LDA run on dual cation-doped m-HfO2 (P21/c) with La on 6.25% and Ce on 3.12% of cation sites and charge-compensating vacancies on 1.56% of O sites, stress-free, one quasi-random Hf29La2CeO63 cell finished: average clamped static dielectric constant = 18.8, smallest principal component of the clamped static dielectric tensor = 15.9, intermediate principal value of the clamped static dielectric tensor = 19.7, maximum principal static dielectric constant, strain-clamped = 20.9
r2SCAN+rVV10 run on polar orthorhombic ZrO2 with Ti substituting for 6.25% of the cations, (111) film at -1% biaxial strain, one quasi-random Zr30Ti2O64 cell (remark: not checked against measurements) finished: average clamped static dielectric constant = 26.2, out-of-plane static relative permittivity of the film, strain-clamped = 26.8, direction-averaged optical permittivity = 5.18, ε_aa(0) at fixed strain, a being the long axis = 22.3, constant-strain static dielectric constant, b-axis component = 28.0, static k value along the polar c axis at fixed strain = 28.2
LDA run on orthorhombic Pca2_1 ZrO2 with Al and Ce on 6.25% and 3.12% of the cation sites and compensating V_O on 1.56% of the O sites, stress-free, one quasi-random Zr29Al2CeO63 cell finished: average clamped static dielectric constant = 27.1, ε_aa(0) at fixed strain, a being the long axis = 21.6, constant-strain static dielectric constant, b-axis component = 27.7, static k value along the polar c axis at fixed strain = 31.9
r2SCAN run on polar orthorhombic (Pca21) HfO2 with Y on 12.5% of the cation sites and Nb on 12.5% of the cation sites, stress-free, one quasi-random Hf24Y4Nb4O64 cell finished: average clamped static dielectric constant = 24.7, ε_aa(0) at fixed strain, a being the long axis = 21.2, constant-strain static dielectric constant, b-axis component = 27.0, static k value along the polar c axis at fixed strain = 25.9